First-principles data

ordered Si<sub>0.3</sub>Ge<sub>0.7</sub> [No. 160]; r²SCAN; E<sub>f</sub> 0.0 eV atom⁻¹
InScTe<sub>3</sub> [No. 11]; r²SCAN+D3(BJ)+SOC; E<sub>f</sub> -0.9 eV atom⁻¹
AlAgSeTe [No. 24]; LDA (remark: doubtful: it includes the strain energy of another functional's geometry); E<sub>f</sub> -0.4 eV atom⁻¹
RuMo<sub>2</sub>Ti [No. 139]; r²SCAN; E<sub>f</sub> -0.3 eV atom⁻¹
VTi<sub>3</sub>C<sub>2</sub>Sb<sub>2</sub> [No. 156]; MS1 (remark: doubtful: it includes the strain energy of another functional's geometry); E<sub>f</sub> -0.6 eV atom⁻¹
LiSb<sub>3</sub>O<sub>4</sub>Cl<sub>2</sub> [No. 38]; r²SCAN+rVV10; E<sub>f</sub> -1.6 eV atom⁻¹
Al<sub>2</sub>Ni<sub>3</sub>ZnHf<sub>2</sub> [No. 115]; PET-OMat-S (machine-learned potential); E<sub>f</sub> -0.5 eV atom⁻¹
Zn<sub>2</sub>Cd<sub>3</sub>MgO<sub>6</sub> [No. 156]; LDA (remark: doubtful: it includes the strain energy of another functional's geometry); E<sub>f</sub> -1.6 eV atom⁻¹
Ti<sub>2</sub>Hf<sub>2</sub>N<sub>4</sub>SO [No. 38]; SCAN+rVV10; E<sub>f</sub> -2.0 eV atom⁻¹
InAlO2 [Cm]; rVV10; E<sub>f</sub> -2.2 eV atom⁻¹
ZrTiCGe [No. 187]; MACE-MPA-0 (machine-learned potential); E<sub>f</sub> -0.8 eV atom⁻¹
Nb<sub>3</sub>CN<sub>2</sub> [No. 46]; GGA-PBEsol; E<sub>f</sub> -1.0 eV atom⁻¹
ScGaCu2O4 [P-6m2], 2 + 2 superlattice; r²SCAN; E<sub>f</sub> -2.0 eV atom⁻¹
AgMg<sub>3</sub>Ba<sub>2</sub> [No. 166]; SevenNet-l3i5 (machine-learned potential); E<sub>f</sub> -0.1 eV atom⁻¹
GaBr<sub>2</sub>Cl [No. 1]; HSE06+D3(BJ); E<sub>f</sub> -1.1 eV atom⁻¹
H<sub>2</sub>GaCl<sub>5</sub> [No. 1]; rVV10; E<sub>f</sub> -0.9 eV atom⁻¹